Calculations on NaAg3ZrSe2S2 [Cmm2, #35] with DFT-LDA yield a volume per atom of 24.2 Å³/atom.
Calculations on ZnCuSn2O6 [R3, #146] with r2SCAN meta-GGA yield a volume per atom of 11.4 Å³/atom.